First-principles data

LDA+SOC gives V(Zn)[0] in HfIr2Zn in Fm-3m (32-atom supercell) (remark: doubtful) a mean density of states in a window of roughly ±0.4 eV centred on EF of 0.283 states/eV per atom. vdW-DF2 predicts that V(Al)[0] (5-fold site) in La3Au8Al3 in P-1 (28-atom cell, μi = μi(pure element)) (remark: doubtful: it includes the strain energy of another functional's geometry) has a ΔEf of 0.78 eV. rVV10 gives LaCu2Bi2S2O4 in I4/mmm a mean density of states in a window of roughly ±0.4 eV centred on EF of 0.397 states/eV per atom. r2SCAN predicts that a (110) film of MgNbCo2 (about 9 Å thick) (remark: doubtful) has a workfunction of 4.25 eV. r2SCAN+SOC predicts that the (110) surface of PdCuAl2 in Fm-3m (10.6 Å film) (remark: doubtful: it includes the strain energy of another functional's geometry) has a surface energy per unit area of 1.24 J/m2. LDA predicts that a (100)-oriented Sc3Se2S surface in Immm (3.7 Å thin film) has a workfunction of 3.54 eV. rev-vdW-DF2 predicts that ordered MoSe1.5Te0.5 in P2/m has an E_form of -0.55 eV/atom. r2SCAN gives Se(Sb) (next to 1 Ga and 3 In) in InGa2AsSb2 in P3m1 (on 1 of 8 sublattice sites) an energy of substitution of -0.62 eV.